DFT results

crystal, space group, case, functional, remark, result
triclinic C8H8OS2, No. 2, +1.5% biaxial strain in the (001) plane, DFT (LDA), -, electron effective mass m* 5.19 m₀
Pb2MgZnTe4, Pm, -, MS2, -, electron effective mass m* 0.50 m₀
monoclinic C4H4As8, No. 14, -, rVV10, without LO-TO splitting, highest-frequency Γ mode without LO–TO splitting 3025 cm^-1
rhombohedral Au3TeO3F3, No. 146, on the lattice of Ag3TeO3F3, DFT-r2SCAN, -, mean nearest-neighbour (NN) spacing 2.028 angstrom; average first-shell bond length around the Au site 2.469 angstrom